[r²SCANh] ordered Sr0.5Ca0.5Mg2Al2N4 in P1, No. 1: calculated band gap = 3.67 eV
[PET-OMat-S (machine-learned potential)] CoRhAg14 intermetallic in Cmmm, No. 65: incompressibility = 97 GPa
[PET-OMat-S (machine-learned potential)] CrIrPd6 intermetallic in P4/mmm, No. 123: elastic stiffness coefficient c44 = 83.90 GPa, Poisson's ratio from the Hill-averaged bulk and shear moduli = 0.259, polycrystalline longitudinal elastic wave velocity vl = 4.061 km s⁻¹, aggregate shear-wave velocity VS = 2.315 km s⁻¹, θD from the mean sound velocity = 311.7 K
[r2SCAN] Ca2HfNb3Ir4 intermetallic in C222, No. 21: D_calc = 10.37 g/cm^3, nearest-neighbor distance averaged over all atoms = 2.733 Å, unit cell dimension a = 6.314 Å, b-axis length = 10.49 Å, lattice constant c = 6.316 Å, average Nb-site bond length (4 nearest neighbors) = 2.585 Å
[LDA] full-Heusler MnFe2Si, (001) plane strained biaxially by +1%: N(E) within ~0.2 eV of EF = 0.958 states/eV per atom, mean Fermi speed = 1.391 10⁵ m/s, spin polarization P close to the Fermi level = 94.84 %, largest on-site spin moment = 2.306 μ_B, magnetocrystalline anisotropy energy E_MCA (positive favors an easy axis) = -0.007 meV/atom, magnetocrystalline anisotropy energy density (positive for an easy axis) = -0.117 MJ/m³
[r²SCAN-L] Magnéli phase V9O17, (001) biaxial strain, ε∥ = +1.5%, ε⊥ = 0: spin polarization P close to the Fermi level = 98.51 %
[r2SCAN] Li2RaGeSe4 in I-42m, No. 121, -2.4% strain applied along the [100] axis: volume = 26.7 A^3/atom
[r2SCAN] NaUO4 (sodium uranium oxide) in R-3m, No. 166, (0001) plane strained biaxially by +2.4%: N(E) within ~0.2 eV of EF = 0.398 states/eV per atom, strain-induced change in total energy = 13.08 meV/atom, average in-plane stress (σxx + σyy)/2 (tensile > 0) = 6.221 GPa